First-principles data

a WPt₅Zn₄(101) slab (space group P4/mmm) (5.5 Å film) was studied in HSE06, where its density of states within about 0.2 eV of the Fermi level equals 0.324 states/eV per atom.
a Ti₃Pd₃Ge₂Si(10-10) slab (space group P-62m) (5.7 Å film) was studied in HSEsol, where its density of states within about 0.2 eV of the Fermi level equals 0.592 states/eV per atom.
WMo6 (space group I4/mmm) was studied in r²SCAN, where its density of states within about 0.2 eV of the Fermi level equals 0.547 states/eV per atom.
Within optPBE-vdW, the (110) surface of Ta3Pt4 (space group I4/mmm) (11.9 Å film) is found to have a density of states within about 0.2 eV of the Fermi level of 0.547 states/eV per atom.